| formula | theory | remark | electronic energy of reaction [eV] | Δ_rG at 200 °C, p_i = 1 bar for every gas [eV] | Δ_rG at 300 °C, p_i = 1 bar for every gas [eV] | Δ_rG at 400 °C, p_i = 1 bar for every gas [eV] |
|---|---|---|---|---|---|---|
| reaction 1/2 [ScI3]2(g) + 4 SiCl4(g) + 7/2 H2(g) → ScSi(s) + 3 SiCl3I(g) + 7 HCl(g) | rev-vdW-DF2 | this method missed its lab check, putting depositions too far uphill | 6.64 | 4.97 | 4.62 | 4.28 |
| the reaction Pt(MeCp)(CH3)3(g) + (CH3)3CNH2(g) → Pt(s) + CH3C(CH2)NH2(g) + 5 C2H4(g) | optB88-vdW//rev-vdW-DF2 | this method missed its lab check, putting depositions too far uphill | 2.45 | -0.81 | -1.42 | -2.02 |
| the reaction 2 MoCp2Cl2(g) + 10 N2H4(g) → Mo(s) + MoCl4(g) + 20 HCN(g) + 20 H2(g) | rev-vdW-DF2 | this method missed its lab check, putting depositions too far uphill | 23.19 | -2.71 | -6.89 | -11.14 |
| reaction MoCl5(g) + 39/4 SiH2I2(g) → MoSi2(s) + 5/4 SiCl4(g) + 13/2 SiHI3(g) + 13/2 H2(g) | r2SCAN+rVV10//rev-vdW-DF2 | this method missed its lab check, putting depositions too far uphill | -5.19 | -6.47 | -6.69 | -6.93 |